Calculated properties

HSE06 gives Ta2RuPtAlSb in R3m a calculated electronic band gap of 1.2 eV. r2SCAN+rVV10 gives an Agᵢ center in ordered CdSe₀.₈S₀.₂ in P3m1 (remark: may include the filling of a band) a binding energy Eb of one inserted Ag atom of -1.66 eV.